Calculated properties

formula, symmetry, functional, net magnetic moment μ [μB/atom]
Au5Ge2As3, "P1, #1", r2SCAN+rVV10, 0.0